Simulation summary

According to rMGGAC, orthorhombic PbMg3SeTe3 [No. 25] has a computed Eg^dir of 2.329 eV.
According to N12, CsZnAgSe2 [Cmme] has a polycrystalline transverse sound velocity of 1.205 km/s and an elastic Debye temperature θD of 130.0 K.
According to r2SCAN, trigonal IrRh5Ni3 [No. 157] has a density of 12.61 g/cm^3, a ⟨dNN⟩ of 2.565 Å, a lattice parameter along the a axis of 4.597 Å, a lattice constant c of 6.352 Å and a ⟨dNN⟩ (Rh site, 12-fold coordination) of 2.646 Å.
At the PBEsol level, C54 TiSi2 (biaxially strained by -2.4% in the (001) plane) shows a lowest q = 0 optical phonon frequency ν_opt (minus sign if imaginary) of 199.5 cm^-1.
At the r²SCAN+SOC level, tetragonal AgIr7 [No. 123] shows a volume per atom of 14.6 Å^3/atom.
According to r2SCAN, Cd3Hg2SeTe4 [R3m] (-2.4% biaxial strain in the (10-10) plane, other dimensions held) (remark: without LO-TO splitting) has an ω_max(Γ) of 175 cm^-1.
At the RPA@r²SCAN level, ScPS2Se2 [C2] shows an E_f of -0.91 eV per atom.
According to r2SCAN, monoclinic ordered Zr0.5Ti0.5Ta2Mo3 [No. 12] has a computed energy gap of 0.00 eV.